Simulation summary

Task: estimate the LDA+U result for rock-salt ZnO (Fm-3m) (+1.5% uniaxial strain along [001], other dimensions held).
Answer: energy relative to the unstrained cell 1.411 meV/atom and uniaxial stress, positive in tension 4.180 GPa

Q: What does DFT-PBEsol give for stannite Cu2HgGeS4 (I-42m) (-1% uniaxial strain parallel to [100])?
A: The energy relative to the unstrained cell is 0.341 meV/atom and the uniaxial stress, positive in tension is -0.477 GPa.

Task: estimate the MACE-MPA-0 (machine-learned potential) result for Fe5Mn3 (I4/mmm).
Answer: shear modulus (Hill average) 83.72 GPa, Young's modulus (Hill average) 199.2 GPa, elastic constant C11 265.1 GPa, elastic constant C12 -23.12 GPa, elastic constant C13 83.75 GPa and elastic constant C33 144.7 GPa

Q: What does MS-B86bl give for TiC (P6_3/mmc)?
A: The density of states within about 0.2 eV of the Fermi level is 0.248 states/eV per atom, the mean Fermi velocity is 4.439 10⁵ m/s and the energy relative to the rocksalt structure is 440.8 meV/atom.

Task: estimate the MACE-MPA-0 (machine-learned potential) result for Ba3Ga4Ge2 (C2/m) (+1.5% biaxial strain in the (001) plane).
Answer: energy relative to the unstrained cell 3.071 meV/atom and mean in-plane stress, positive in tension 1.117 GPa

Q: What does MACE-MPA-0 (machine-learned potential) give for MnCo5Tl6 (Cmmm) (biaxially strained by -1% in the (001) plane)?
A: The energy relative to the unstrained cell is 0.689 meV/atom and the mean in-plane stress, positive in tension is -0.628 GPa.

Q: What does SevenNet-0 (machine-learned potential) give for MgTaRh2 (P4/mmm) (remark: doubtful: it relaxed to a cell whose proportions differ from the given one's by over 8%)?
A: The shear modulus (Hill average) is 24.50 GPa, the Young's modulus (Hill average) is 68.56 GPa, the elastic constant C11 is 134.3 GPa, the elastic constant C12 is 80.53 GPa, the elastic constant C13 is 114.9 GPa and the elastic constant C33 is 188.9 GPa.

Task: estimate the rev-vdW-DF2 result for Sb2AsO2 (C2/m).
Answer: density of states within about 0.2 eV of the Fermi level 0.035 states/eV per atom

Task: estimate the PET-OMat-S+D3(BJ) (machine-learned potential) result for ordered Ga0.625Al0.375Te0.125Se0.875 (P3m1) (biaxially strained by -0.75% in the (0001) plane).
Answer: energy relative to the unstrained cell 0.935 meV/atom and mean in-plane stress, positive in tension -0.813 GPa

Q: What does PET-MAD-S 1.6 (machine-learned potential) give for CsSbTe2 (R3m) (+2.4% [0001]/[11-20] shear strain)?
A: The energy relative to the unstrained cell is 1.174 meV/atom and the shear stress is 0.394 GPa.

Task: estimate the rVV10 result for C3H5N3O4 (Cc) (at a pressure of 1.5 GPa).
Answer: calculated smallest direct gap 3.451 eV

Task: estimate the DFT-PBEsol result for Cu3PSe4 (Pmn2_1) (+1% uniaxial strain parallel to [100]).
Answer: energy relative to the unstrained cell 0.444 meV/atom and uniaxial stress, positive in tension 0.773 GPa

Q: What does PBEsol+DMFT give for Fe2Co7 (P-62m)?
A: The largest lasting moment of a d shell in the paramagnet is 1.855 μB and the largest instantaneous moment of a d shell is 2.417 μB.

Task: estimate the MS-B86bl result for Ti3MoAl2 (P-3m1) (+0.75% uniaxial strain parallel to [0001]).
Answer: volume 16 Å³/atom

Q: What does PET-OMat-S (machine-learned potential) give for Ru4NiCu3Al8 (Amm2)?
A: The bulk modulus is 155 GPa.

Q: What does HSE12s give for BaAuN (C2/c)?
A: The calculated band gap is 0.8 eV.